crystal; symmetry; functional; result
ZnMnTe2; C2/m; MACE-MPA-0 (machine-learned potential); "shear modulus (Hill average) 23.81 GPa; Young's modulus (Hill average) 61.56 GPa; highest zone-centre vibration of the computed cell 168.2 cm⁻¹; Poisson's ratio (Hill average) 0.293; longitudinal speed of sound in a polycrystal 3.554 km/s; transverse speed of sound in a polycrystal 1.924 km/s"
InGa3Sb4; Amm2; DFT-PBE; volume 31.6 Å³/atom